With DFT-r2SCAN, we obtain for tilasite (AsCaFMgO<sub>4</sub>) (12 GPa) a longest Ca bond length in the first coordination shell of 2.546 Å and a ΔV/V<sub>0</sub> of -9.805 %.